Simulation summary

Q: What does r2SCAN+U give for MoY₃Na₄O₈ (space group R-3m)?
A: The distance between the nearest molybdenum and oxygen atoms is 2.21 Å, the distance between the nearest yttrium and oxygen atoms is 2.26 Å and the distance between the nearest sodium and oxygen atoms is 2.47 Å.

Task: estimate the r2SCAN+U result for OsCoBiO₆ (space group P312).
Answer: distance between the nearest cobalt and oxygen atoms 1.90 Å, distance between the nearest osmium and oxygen atoms 1.92 Å and distance between the nearest bismuth and oxygen atoms 2.34 Å

Task: estimate the r2SCAN+U result for PuAc₂K₃O₆ (space group C2/m).
Answer: distance between the nearest plutonium and oxygen atoms 2.41 Å, distance between the nearest actinium and oxygen atoms 2.53 Å and distance between the nearest potassium and oxygen atoms 2.82 Å

Q: What does r2SCAN give for Ru2HfSb (space group P4/mmm)?
A: The distance between the nearest ruthenium and hafnium atoms is 2.79 Å and the distance between the nearest ruthenium and antimony atoms is 2.79 Å.